Simulation summary

Ca2SbO3(OH)3 (space group Cm, no. 8) by DFT (r2SCAN) -> ΔHf -2.01 eV/atom